* HfSnSSe3, sheet: HSE06 cell length a 6.510 Å, lattice constant b 7.634 Å, out-of-plane distance between the outermost atoms 3.092 Å
* Ga7AlAs8 (space group P3m1), Se at the As position (SeAs) (site 7 of 8), 4.17% Se: r²SCAN cell length a 4.015 Å, lattice constant c 26.30 Å, average distance from the dopant site to its 4 nearest neighbors 2.562 Å, volumetric strain based on volume per atom 0.779 %
* SrAl2Te4 (space group Cccm): r²SCAN cell length a 6.756 Å, lattice constant b 11.85 Å, lattice constant c 11.89 Å
* MgZr5In6 (space group P-1), Sc at the Zr position (ScZr) (next to 8 In, 1 Mg and 3 Zr), 1 in 10: r²SCAN cell length a 5.454 Å, lattice constant b 6.278 Å, lattice constant c 8.279 Å, average distance from the dopant site to its 12 nearest neighbors 3.139 Å, volumetric strain based on volume per atom 0.086 %
* Au12CuIn3 (space group Amm2): r²SCAN cell length a 4.714 Å, lattice constant b 11.58 Å, lattice constant c 10.46 Å
* Cd2Zn2S3Se (space group R3m): HSE06 cell length a 4.041 Å, lattice constant c 39.85 Å, calculated density 4.690 g/cm³, mean NN distance 2.446 Å, minimum atomic pair distance r_min 2.339 Å
* Nb2Ge (space group I4/mcm), Ti substituting for Nb, 1 in 16: r²SCAN cell length a 6.191 Å, lattice constant c 5.312 Å, average distance from the dopant site to its 15 nearest neighbors 3.069 Å, volumetric strain based on volume per atom -0.366 %
* Ga7AlSe7S (space group P3m1): r²SCAN+D3(BJ) cell length a 3.731 Å, lattice constant c 32.11 Å
* Zr3Pt4Sb4 (space group I-42m): r²SCAN cell length a 6.382 Å, lattice constant c 12.54 Å
* Au12In3Bi (space group Amm2): r²SCAN cell length a 4.715 Å, lattice constant b 12.47 Å, lattice constant c 10.37 Å
* Sc4Sb3Se (space group Pmm2), S at the Se position (SSe), 1 in 4: r²SCAN cell length a 4.077 Å, lattice constant b 6.811 Å, lattice constant c 7.085 Å, average distance from the dopant site to its 6 nearest neighbors 2.819 Å, volumetric strain based on volume per atom -0.643 %
* Sr2AuAl (space group R3m): r²SCAN cell length a 4.518 Å, lattice constant c 24.40 Å, calculated density 4.610 g/cm³, mean NN distance 2.978 Å, minimum atomic pair distance r_min 2.608 Å